Simulation summary

## Al5Mo7N14 in Cmcm, dilute O impurity
DFT (r2SCAN) results
misfit volume of substitutional oxygen on the nitrogen sublattice: 1.3 Å^3